Ca2Cu4Ga3 (Cmce) by r2SCAN meta-GGA -> mean net atomic charge of Ca from Bader analysis 1.34 e, mean net atomic charge of Cu from Bader analysis -0.48 e, mean net atomic charge of Ga from Bader analysis -0.25 e
Ge5Te6 (C2/m, No. 12) by r²SCAN+rVV10 -> plasma frequency ωp 3.61 eV, root mean square (RMS) electron velocity on the Fermi surface 5.00 ×10⁵ m/s, interconnect figure of merit ρλ 20.6 ×10⁻¹⁶ Ω m², lowest free-carrier plasma energy 3.48 eV, largest principal value of ωp 3.77 eV, resistivity × MFP along the best axis 18.5 ×10⁻¹⁶ Ω m²
cubic perovskite AgNiF3 by r²SCAN+U -> formation energy from the elements -1.8 eV/atom
ferroelectric orthorhombic HfO2 by r2SCAN meta-GGA -> hole effective mass along the a axis 1.2 m_e, hole mass parallel to the c-axis 2.6 m_e, effective mass of holes in the b direction 6.6 m_e